Calculated properties

Crystal, Case, Theory, Remark, Core-level Al 2p3/2 binding-energy shift (relative to the substrate's own line) [eV], Initial-state part of the Al 2p3/2 shift (relative to the substrate's own line) [eV], Final-state (screening) part of the Al 2p3/2 shift (relative to the substrate's own line) [eV]
"Al2O3 (amorphous, bare surface)", "surface Al atom (bonded to 3 O, and to N of the adsorbate; 0.2 Å below the adsorbate-free surface's top heavy atom) beside intact adsorbed HNMe2, adsorbed at an areal density of 0.90/nm²", r2SCAN ΔSCF on r2SCAN+rVV10 geometries, "one small patch, and a learned potential made the glass", -0.87, -1.13, 0.26